DFT results

formula	system	method	remark	result
reaction Ru(acac)2(CO)* → Ru(acac)(CO)* + acac* on Ru(10-11)	acac: acetylacetonate	harmonic transition-state theory on r2SCAN+rVV10//rev-vdW-DF2	the same calculation in rev-vdW-DF2 missed its lab check on barriers; the barrier may be too low, as DFT didn't follow the whole path	log10 of the forward rate constant in s⁻¹ at 200 °C 6.8; log10 of the forward rate constant in s⁻¹ at 300 °C 8.0; log10 of the forward rate constant in s⁻¹ at 400 °C 8.8; log10 of the reverse rate constant in s⁻¹ at 300 °C, per site at unit coverages 0.7
IrF6* → IrF5* + F* on Ir(111) precovered with 11.6 Al/nm²	simulation cell of 1.03 nm² in the surface plane	harmonic transition-state theory on optB88-vdW//rev-vdW-DF2	the same calculation in rev-vdW-DF2 missed its lab check on clean surfaces' barriers; the surface itself rearranges; an adsorbed state may be short-lived; it may split as it lands; the search may have missed a lower arrangement of the layer; no saddle was found on the path; may be too fast, as any rise to the separated fragments isn't counted; further bonds break past the saddle	log10 of the forward rate constant in s⁻¹ at 200 °C 13.0; log10 of the forward rate constant in s⁻¹ at 300 °C 13.1; log10 of the forward rate constant in s⁻¹ at 400 °C 13.1
decomposition of the SiCl adsorbate to Cl and Si adatoms on silicon-terminated tetragonal WSi2(112)	-	harmonic transition-state theory on RPBE//rev-vdW-DF2	-	log10 of the forward rate constant in s⁻¹ at 200 °C 8.6; log10 of the forward rate constant in s⁻¹ at 300 °C 9.3; log10 of the forward rate constant in s⁻¹ at 400 °C 9.8; log10 of the reverse rate constant in s⁻¹ at 300 °C, per site at unit coverages 3.6
the reaction C2* → 2 C* on Si-terminated C54-TiSi2(111)	-	harmonic transition-state theory on optB88-vdW//rev-vdW-DF2	the same calculation in rev-vdW-DF2 missed its lab check on barriers	log10 of the forward rate constant in s⁻¹ at 200 °C 3.1; log10 of the forward rate constant in s⁻¹ at 300 °C 4.9; log10 of the forward rate constant in s⁻¹ at 400 °C 6.1
formation of Mo(NH2)Br* and H* from Mo(NH3)Br* on the Mo/N-terminated β-Mo2N(001) slab	-	harmonic transition-state theory on optB88-vdW//rev-vdW-DF2	the same calculation in rev-vdW-DF2 missed its lab check on barriers	log10 of the forward rate constant in s⁻¹ at 200 °C 5.8; log10 of the forward rate constant in s⁻¹ at 300 °C 6.8; log10 of the forward rate constant in s⁻¹ at 400 °C 7.5
dissociation of adsorbed MoO(C6H6) into adsorbed Mo(C6H6) and O on Mo(111)	-	harmonic transition-state theory on rev-vdW-DF2	this method missed its lab check on barriers	log10 of the forward rate constant in s⁻¹ at 200 °C 5.2; log10 of the forward rate constant in s⁻¹ at 300 °C 6.6; log10 of the forward rate constant in s⁻¹ at 400 °C 7.6; log10 of the reverse rate constant in s⁻¹ at 300 °C, per site at unit coverages 6.6
AlBrI2* → AlI2* + Br* on the Al-terminated Al3Ti(110) surface	-	harmonic transition-state theory on rev-vdW-DF2	this method missed its lab check on barriers	log10 of the forward rate constant in s⁻¹ at 200 °C 11.6; log10 of the forward rate constant in s⁻¹ at 300 °C 11.8; log10 of the forward rate constant in s⁻¹ at 400 °C 11.9; log10 of the reverse rate constant in s⁻¹ at 300 °C, per site at unit coverages 11.9; log10 of the reactive sticking coefficient at 300 °C 0.0
the reaction CH2CCH* → CH2CC* + H* on N-terminated ε-TaN(10-11)	-	harmonic transition-state theory on optB88-vdW//rev-vdW-DF2	the same calculation in rev-vdW-DF2 missed its lab check on barriers	log10 of the forward rate constant in s⁻¹ at 200 °C 3.2; log10 of the forward rate constant in s⁻¹ at 300 °C 4.9; log10 of the forward rate constant in s⁻¹ at 400 °C 6.2; log10 of the reverse rate constant in s⁻¹ at 300 °C, per site at unit coverages 4.0
reaction Hhfac* → hfac* + H* on Al-terminated θ-CuAl2(001)	Hhfac: hexafluoroacetylacetone (enol), hfac: hexafluoroacetylacetonate	harmonic transition-state theory on rev-vdW-DF2	this method missed its lab check on barriers	log10 of the forward rate constant in s⁻¹ at 200 °C 6.6; log10 of the forward rate constant in s⁻¹ at 300 °C 7.8; log10 of the forward rate constant in s⁻¹ at 400 °C 8.7; log10 of the reactive sticking coefficient at 300 °C 0.0
*SiBr3N(CH3)2 → *N(CH3)2 + *SiBr3 on the Si-terminated (10-12) facet of TaSi2	-	harmonic transition-state theory on optB88-vdW//rev-vdW-DF2	the same calculation in rev-vdW-DF2 missed its lab check on barriers	log10 of the forward rate constant in s⁻¹ at 200 °C 2.0; log10 of the forward rate constant in s⁻¹ at 300 °C 3.9; log10 of the forward rate constant in s⁻¹ at 400 °C 5.2; log10 of the reverse rate constant in s⁻¹ at 300 °C, per site at unit coverages -4.1; log10 of the reactive sticking coefficient at 300 °C -6.9
the reaction Al(CH3CH(CH2)CH3)3* + IrCl(CO)3* → Al(CH3CH(CH2)CH3)3Cl* + Ir(CO)3* on Al/Ir-terminated IrAl(110)	-	harmonic transition-state theory on RPBE//rev-vdW-DF2	only an estimate, as no saddle converged	log₁₀(k1/s⁻¹), forward step, per site with θ = 1 for each adsorbed reactant, T = 200 °C 6.9; log₁₀(k1/s⁻¹), forward step, per site with θ = 1 for each adsorbed reactant, T = 300 °C 7.9; log₁₀(k1/s⁻¹), forward step, per site with θ = 1 for each adsorbed reactant, T = 400 °C 8.5
RhH(CO)2* → Rh(CO)2* + H* on Al/Rh-terminated RhAl(110)	-	harmonic transition-state theory on rev-vdW-DF2	this method missed its lab check on barriers	log10 of the forward rate constant in s⁻¹ at 200 °C 11.7; log10 of the forward rate constant in s⁻¹ at 300 °C 12.0; log10 of the forward rate constant in s⁻¹ at 400 °C 12.2; log10 of the reverse rate constant in s⁻¹ at 300 °C, per site at unit coverages 8.4
reaction cyclo[C(CHC)CHCHCHCH]* → CHCHCHC(CH)CHC* on Rh(111) precovered with 4.0 CO per nm²	simulation cell of 1.01 nm² in the surface plane	harmonic transition-state theory on RPBE//rev-vdW-DF2	-	log10 of the forward rate constant in s⁻¹ at 200 °C 0.0; log10 of the forward rate constant in s⁻¹ at 300 °C 2.3; log10 of the forward rate constant in s⁻¹ at 400 °C 3.8; log10 of the reverse rate coefficient in s⁻¹ at 300 °C 8.9
dissociation of adsorbed SiHCH3 into adsorbed SiCH3 and H on Cu(111)	-	harmonic transition-state theory on RPBE//rev-vdW-DF2	-	log10 of the forward rate constant in s⁻¹ at 200 °C 11.6; log10 of the forward rate constant in s⁻¹ at 300 °C 11.9; log10 of the forward rate constant in s⁻¹ at 400 °C 12.1; log10 of the reverse rate constant in s⁻¹ at 300 °C, per site at unit coverages 10.8
CN(ads) → C(ads) + N(ads) over Al-terminated Al3Ta (110)	-	harmonic transition-state theory on r2SCAN+rVV10//rev-vdW-DF2	the same calculation in rev-vdW-DF2 missed its lab check on barriers	log10 of the forward rate constant in s⁻¹ at 200 °C -4.1; log10 of the forward rate constant in s⁻¹ at 300 °C -1.1; log10 of the forward rate constant in s⁻¹ at 400 °C 1.0; log10 of the reverse rate constant in s⁻¹ at 300 °C, per site at unit coverages 2.6
MoCl5(a) → MoCl4(a) + Cl(a) on Si-terminated Mo3Si(110) predosed to a coverage of 5.2 I atoms/nm²	simulation cell of 1.35 nm² in the surface plane	harmonic transition-state theory on optB88-vdW//rev-vdW-DF2	the same calculation in rev-vdW-DF2 missed its lab check on clean surfaces' barriers; an adsorbed state may be short-lived; may be too fast, as any rise to the separated fragments isn't counted	log10 of the forward rate constant in s⁻¹ at 200 °C 8.7; log10 of the forward rate constant in s⁻¹ at 300 °C 9.4; log10 of the forward rate constant in s⁻¹ at 400 °C 9.9